Calculated properties

the strontium magnesium platinum silicide SrMgPt$_{2}$Si$_{2}$ in P-3m1, no. 164 was studied in BLYP+SOC, where its DOS near E$_{F}$ (about ±0.2 eV) equals 0.383 states/eV per atom.
Within r2SCAN, TiNb$_{2}$SiC$_{4}$ in P3m1, no. 156 (+0.8% uniaxial strain along [11-20]) is found to have a DOS near E$_{F}$ (about ±0.2 eV) of 0.428 states/eV per atom, a strain energy of 0.413 meV atom⁻¹ and a uniaxial stress (+ tensile, − compressive) of 1.368 GPa.
W$_{3}$Mo intermetallic in Cmmm, no. 65 (on the lattice of W3Cr) was studied in r2SCAN+rVV10, where its DOS near E$_{F}$ (about ±0.2 eV) equals 0.435 states/eV per atom and its average Fermi velocity equals 8.300 10⁵ m/s.
Within PBEsol+SOC, rock-salt cadmium selenide is found to have a DOS near E$_{F}$ (about ±0.2 eV) of 0.325 states/eV per atom and an average Fermi velocity of 3.876 10⁵ m/s.